Computed values

| Formula | Case | Method | Remark | Result |
|---|---|---|---|---|
| O-terminated TiN(111) (1 ML of O on the sites of the next N layer, with H on one third of the O atoms) | C atom (in C4H12N, which has no bond to the surface; bonded to 3 H and C) of reacted BuNH2 (turned into C4H12N (with H from the slab, with no bond to the surface)), coverage 1.08 per nm² | PBEsol ΔSCF on r2SCAN+rVV10 geometries | not checked against measurements; an idealized termination; other products may be lower; the hole is probably overscreened in this small cell; a charge-transfer final state, so the main line may lie higher | core-level C 1s binding-energy shift (relative to C bonded to 3 H and C in gaseous BuNH2, after adding the adsorbate-free surface's work function) -0.87 eV |
| amorphous HfO2 with 6.7 OH per nm² | C atom (in C5H9O2; bonded to 2 O and C) of reacted tBuCOOH (split into C5H9O2 (on Hf) and H (on O)), coverage 0.84 per nm² | PBEsol ΔSCF on r2SCAN+rVV10 geometries | not checked against measurements; one small patch, and a learned potential made the glass; other products may be lower; less sure, as electrons probably drifted into a level that the hole pulls down | core-level C 1s binding-energy shift (relative to C bonded to 2 O and C in gaseous tBuCOOH) -1.86 eV |
| SiO2 on 4H-SiC(1-100) | C atom (bonded to 1 O at 1.53 Å and 3 Si at 1.89 to 1.92 Å; 2.2 Å from the defect's centre; 1.1 Å into the 4H-SiC from the interface) at interstitial H (charge +1; 0.5 Å into the amorphous SiO2 from the interface) in a stack | PBEsol ΔSCF on HSE06 geometries | atoms' shifts narrowly missed their lab check; one small model of the interface | C 1s core-level shift relative to the same atom in the defect-free structure 1.08 eV; initial-state contribution to the C 1s core-level shift relative to the same atom without the defect 1.09 eV; core-hole screening contribution to the C 1s shift with respect to the same atom in the absence of the defect -0.01 eV |
| amorphous SiO$_2$ with 4.1 OH groups/nm² | C atom (in a molecule with no bond to the surface; bonded to H, O and C) of intact adsorbed benzaldehyde, coverage 0.69 per nm² | PBEsol ΔSCF on r2SCAN+rVV10 geometries | not checked against measurements; one small patch, and a learned potential made the glass; the surface is metastable, as it has a lower form; at best metastable, as a reacted form is lower | core-level C 1s binding-energy shift (relative to C bonded to H, O and C in gaseous benzaldehyde) 0.12 eV |
| clean amorphous InGaZnO$_4$ | C atom (in C5HF6O2; bonded to 3 F and C; one of 2 alike) of reacted hexafluoroacetylacetone (enol) (split into C5HF6O2 (on In and Zn) and H (on O)), coverage 0.86 per nm² | r2SCAN ΔSCF on r2SCAN+rVV10 geometries | not checked against measurements; one small patch, and a learned potential made the glass; other products may be lower; less sure, as electrons probably drifted into a level that the hole pulls down | C 1s binding energy shift relative to gas-phase Hhfac (C bonded to 3 F and C, at 1.32, 1.34, 1.35 and 1.54 Å from its heavy neighbors) -0.64 eV; final-state (screening) part of the C 1s shift (relative to C bonded to 3 F and C in gaseous Hhfac, 1.32, 1.34, 1.35 and 1.54 Å from its heavy neighbours) -1.10 eV |
| clean CoSi$_2$(111) with the surface stacking sequence Si/Co/Si | C atom (in CO; bonded to O, and to Co of the surface) of reacted Mo(CO)6 (split into C5MoO5 (on Co and Si) and CO (on Co)), coverage 0.91 per nm² | PBEsol ΔSCF on r2SCAN+rVV10 geometries | not checked against measurements; other products may be lower | chemical shift ΔE$_b$ of the C 1s photoelectron line after adding the work function of the surface without adsorbates, taking C attached to O and Mo in gas-phase Mo hexacarbonyl as zero -2.16 eV |
| clean α-Al$_2$O$_3$(0001) | C atom (in C4H10AlO; bonded to 3 H and Al, and to Al of the surface) of reacted AlMe2(OiPr) (split into C4H10AlO (on Al and O) and CH3 (on Al)), coverage 0.73 per nm² | HSE06 ΔSCF on r2SCAN+rVV10 geometries | not checked against measurements; other products may be lower | C 1s BE shift from the gas-phase DMAI value for C with bonds to 3 H and Al 0.14 eV |
| clean Ru(0001) | C atom (in C2H6N; bonded to 3 H and N; one of 2 alike) of the adsorbed product of the step SiMe3(NMe2) → SiMe3* + NMe2*, coverage 0.99 per nm² | r2SCAN ΔSCF on r2SCAN+rVV10 geometries | not checked against measurements; the product may have lower forms | C 1s core-electron binding energy shift (ΔCEBE) from C with 3 H and one N as bonded neighbours in an isolated DMATMS molecule, adsorbate-free work function added -1.01 eV; initial-state C 1s CLS (ref.: C bonded to 3 H and N in gas-phase DMATMS, work function Φ of the adsorbate-free surface added) 1.71 eV; C 1s final-state shift relative to C bonded to 3 H and N in gas-phase DMATMS (vacuum-referenced by adding the adsorbate-free surface's work function) -2.72 eV |